DFT results

## CrB-type nickel monoboride, oxygen at the boron position, 1-in-12 replacement
HSE06 results
substitutional energy: 1.21 eV

## tetragonal PtNi3Al4 (space group I4/mmm, #139)
HSE12 results
DOS near EF (about ±0.4 eV): 0.271 states/eV per atom

## rhombohedral KB2SbO6 (space group R-3, #148), neutral interstitial lithium atom, supercell of 40 atoms
r2SCAN results
net spin magnetisation per cell: 1 Bohr magnetons
maximum site-projected spin moment: 0.198 Bohr magnetons

## TaNbW2 (space group F-43m), Ti substituting for Nb, 1 in 8
HSE06 results
substitutional energy: 0.23 eV

## (001)-oriented cubic Bi5Se8 surface (space group F-43m, #216), 17.9 Å thick film
HISS results
DOS near EF (about ±0.2 eV): 0.305 states/eV per atom

## Mg3Ga2Si3N8 (space group P-4), Sn substituting for Ga (site 1 of 2), 1 in 4
N12 results
remark: doubtful: it includes the strain energy of another functional's geometry
substitutional energy: 3.23 eV

## trigonal magnesium orthosilicate (space group P-3m1, #164), sodium at the magnesium position (site 1 of 2), 1-in-12 replacement
HSE06 results
remark: doubtful: it includes the strain energy of another functional's geometry
substitutional energy: 5.26 eV

## YNiSiN (space group P4/nmm), (100) surface, 9.0 Å film
LDA results
electron work function: 3.82 eV

## monoclinic Mn4PdPtNi6 (space group C2/m, #12)
MACE-MPA-0 (machine-learned potential) results
shear modulus (VRH average): 74.40 GPa
Hill Young's modulus EH: 192.1 GPa
largest normal-mode wavenumber at the simulation cell's Brillouin-zone center: 258.2 cm-1
formation energy referenced to the Cmmm phases of Mn2PtNi3 and Mn2PdNi3: -1.356 meV atom⁻¹
isotropic Poisson ratio (VRH): 0.291
longitudinal acoustic velocity (polycrystalline average): 5.162 km s⁻¹

## orthorhombic trivanadium heptoxide (space group Pmmn, #59), neutral oxygen-site vacancy (site 2 of 3), supercell of 40 atoms
HSE06+D3(BJ) results
remark: doubtful
computed largest energy gap near the Fermi level: 1.189 eV
net spin magnetisation per cell: 6 Bohr magnetons
maximum site-projected spin moment: 1.009 Bohr magnetons

## orthorhombic Au4FBr3 (space group Cmm2, #35), neutral gold-site vacancy (next to 1 F), 32-atom cell, chemical potentials of the pure elements
HSE06+D3(BJ) results
remark: doubtful: it includes the strain energy of another functional's geometry
formation energy: 0.06 eV

## shandite-type Pd3Tl2S2
HSE06 results
DOS near EF (about ±0.4 eV): 0.389 states/eV per atom

## monoclinic MoOI3Cl (space group Cm, #8)
r²SCAN+rVV10 results
formation enthalpy: -0.99 eV atom⁻¹

## monoclinic La2ScZrAs4 (space group P2/m, #10), neutral scandium-site vacancy, 32-atom cell, chemical potentials of the pure elements
PBEsol results
formation energy: 4.88 eV

## orthorhombic Sr4MoWO8 (space group Cmmm, #65)
TM results
magnetic moment per atom: 0.12 Bohr magnetons per atom

## cubic BaSr2O (space group Fd-3m, #227), potassium at the strontium position, 1-in-16 replacement
r2SCAN results
unit cell dimension a: 11.19 Å
doped-site bond distance d_avg, averaged over the 2 nearest neighbours: 2.744 Å
change in cell volume per atom: 1.325 %

## YCo2Ge2 (space group I4/mmm), (100) surface, 7.8 Å film
HSE06 results
DOS near EF (about ±0.2 eV): 0.426 states/eV per atom

## trigonal Ti2Si (space group P31m, #157), neutral silicon-site vacancy (site 2 of 2), 27-atom supercell, Si-rich conditions
r2SCAN results
formation energy: 3.71 eV

## La2Zn4GaAl3 (space group P-4m2)
r2SCAN results
DOS near EF (about ±0.4 eV): 0.286 states/eV per atom

## trigonal Li2CuAs (space group P-3m1, #164), sodium at the lithium position, 1-in-36 replacement
LDA results
remark: doubtful: it includes the strain energy of another functional's geometry
substitutional energy: 0.73 eV

## rhombohedral Cd2HgSe3 (space group R3, #146), neutral cadmium antisite on the mercury site (site 2 of 2), supercell of 24 atoms
HSE06 results
computed largest energy gap near the Fermi level: 1.070 eV
computed HOMO-LUMO gap: 1.070 eV

## (11-20)-oriented ε′-iron monohydride surface, 3.9 Å thick film
r2SCAN results
γ_surf: 1.78 J/m2

## trigonal Ca2MgS3 (space group P-3m1, #164)
DD-r²SCANH results
computed largest energy gap near the Fermi level: 4.305 eV
computed HOMO-LUMO gap: 4.305 eV

## monoclinic KRb3Na2Ir2Br12 (space group Cm, #8)
PBEsol results
remark: doubtful
mh* (harmonic average over directions): 2.474 m_e